Computed values

Compound; Case; Theory; Remark; Passivation reaction energy (negative if exothermic) exchanging atoms with O2 molecules and H2 molecules (Fermi level at mid-gap of Si) [eV]; Energy of the passivation reaction consuming H2O and liberating 1/2 H2, for a Fermi level in the middle of the Si gap (negative values exothermic) [eV]
Si dangling bond (backed by two O and one Si) with added OH near the interface of SiO2 on Si(110); 1.4 Å deep in a-SiO2, measured from interface 1; r²SCAN; "one site in one model; the site was built around H, so may be tight; a lower structure may be missing; not checked against measurements"; -5.07; -2.58